Computed values

Compound; System; Theory; Remark; Binding energy E_b of the oxygen 1s level with respect to the vacuum level of the surface without adsorbates (calibrated to one measured line) [eV]; XPS chemical shift of O 1s from the substrate component [eV]
α-cristobalite SiO2(101) surface with 4.9 single silanol groups per nm²; "surface O atom (bonded to Si, and to Mg of the adsorbate; accepting an H bond from N; level with the adsorbate-free surface's top heavy atom; one of 2 alike) beside reacted bis(N,N'-diisopropylacetamidinato)magnesium (turned into C16H36MgN4 (with H2 from the slab, on O)), adsorbed at a surface density of 0.61 × 10¹⁴ per cm²"; HSE06 ΔSCF on r2SCAN+rVV10 geometries; "its lab check passed, but had no case like this; other products may be lower"; 536.03; -1.92